Simulation summary

According to r²SCAN, orthorhombic Hg2Li2S3 (space group Fmm2) has a total magnetic moment per atom of 0.00 Bohr magnetons per atom.